DFT results

When a single Co adatom at a close-packed step of Ni(100) is calculated with RPBE, the minimum Ni distance at the step's foot is 2.34 Å, the net Bader charge at the bottom of the step is 0.17 e and the absolute Hirshfeld spin moment at the foot of the step is 2.10 Bohr magnetons.